First-principles data

r²SCAN-D4/SMD//B3LYP-D4 predicts that the aqueous cleavage of the Si-Si bond of Si(OSiH3)3-SiH3 (a cluster model of silicon under its native oxide) by water (3 additional explicit water molecules, pure water, associative mechanism) (remark: this method missed its lab check) has a Δ‡G at 25 °C (greatest increase from the reactants or any preceding local minimum) of 113.6 kJ mol⁻¹ and a log10 of the pseudo-first-order Eyring rate constant per bond in s⁻¹ at 25 °C in pure water of -7.1.
rev-vdW-DF2 gives the (101) surface of iridium silicide IrSi (No. 62) (outer planes as cut: Si/Si/Si/Ir2 at depths of 0.0/1.0/1.5/1.7 Å, axes: 5.6 × 3.3 × 6.3 Å) (remark: not checked against measurements) an E_surf (at mid-range chemical potentials) of 2.46 J/m², an E_surf (Si-poor limit) of 2.68 J/m² and an E_surf (Si-rich limit) of 2.24 J/m².
LC-ωPBE-D3(BJ)/SMD//B3LYP-D4 gives aqueous-phase scission of the silicon–germanium bond in SiH(GeH₃)(SiH₃)-GeH₃ (a molecular model for SiGe) by HF (3 extra explicit H2O, [etchant] = 1 M, associative pathway) (remark: this method missed its lab check; ωB97M-V's barriers for Ge and SiGe are far above those from measured etch rates) a Δ‡G at 25 °C (greatest increase from the reactants or any preceding local minimum) of 121.7 kJ mol⁻¹ and a log₁₀(k_TST/s⁻¹) per bond (25 °C, [etchant] = 1 M) of -8.5.
ωB97X-D3(BJ) predicts that gaseous ZrF3(NH2)⁺ (doublet, cation of: amidotrifluorozirconium) has a vibrational zero-point energy of 0.810 eV, a harmonic wavenumber of the lowest-frequency vibration of 42 cm-1 and a maximum harmonic vibrational wavenumber of 3508 cm-1.
RPBE gives the (31-44)-twin boundary in A3-structured Ru (remark: the same calculation in r2SCAN missed its lab check) a grain boundary formation energy of 1.923 J/m².
rev-vdW-DF2 gives an adsorption layer of CO on the (10-11) facet of hexagonal MoSi₂ with silicon termination (A = 1.07 nm²) (remark: not checked against measurements) a mean energy of adsorption per adsorbed species at 0.9 nm⁻² (more negative = stronger binding, zero = unbound) of -1.39 eV, a mean energy of adsorption per adsorbed species at 3.7 nm⁻² (more negative = stronger binding, zero = unbound) of -1.15 eV, a mean energy of adsorption per adsorbed species at 5.6 nm⁻² (more negative = stronger binding, zero = unbound) of -1.02 eV, a mean energy of adsorption per adsorbed species at 7.5 nm⁻² (more negative = stronger binding, zero = unbound) of -0.91 eV and a mean energy of adsorption per adsorbed species at 9.4 nm⁻² (more negative = stronger binding, zero = unbound) of -0.80 eV.
optB88-vdW//r²SCAN+rVV10 predicts that an inhibitor layer of pyrrole (bound by pyrrole → C4H4N* + ½ H2) on clean Mo(110) (supercell area of 1.54 nm²) (remark: r2SCAN+rVV10 missed its lab check on layers' densities and losses; the full layer is unfavourable at 200 °C and 100 Pa) has a saturation coverage θ_sat (filled until no sites remain or further molecules gain over 2.0 eV less than the first) of 5.2 molecules per nm².
r2SCAN predicts that a Ge vacancy near the heterointerface of Si₀.₅Ge₀.₅ coherently grown on Si(001) (3.5 Å into the Si0.5Ge0.5 from interface 1, at a site bonded to 2 Ge + 2 Si, Fermi level at the VBM of Si0.5Ge0.5, against Ge) (remark: one site in one model; a nearby site is lower; a lower state of another sort isn't counted; not checked against measurements) has a formation energy, charge state 0 of 3.09 eV.